tetragonal ZrTe (zirconium monotelluride) (P4/nmm, no. 129) by r²SCAN+rVV10 => ΔE_f -1.03 eV/atom
(0001)-oriented rhombohedral Co3Mn surface (R-3m, no. 166), t_film = 15.8 Å by HLE17 (remark: doubtful: the result may owe much to the strain of another method's geometry) => magnetization M 2.14 Bohr magnetons per atom
orthorhombic Ga6PSb5 (Pmm2, no. 25), neutral interstitial antimony (Sb_i), relative to the pure elements, supercell of 24 atoms by LDA (remark: doubtful: it includes the strain energy of another functional's geometry) => energy of formation 2.59 eV
(010)-oriented orthorhombic HfN5Ti4 surface (Immm, no. 71), t_film = 8.6 Å by r²SCAN (remark: doubtful) => N(E) within ~0.2 eV of E_F 0.556 states/eV per atom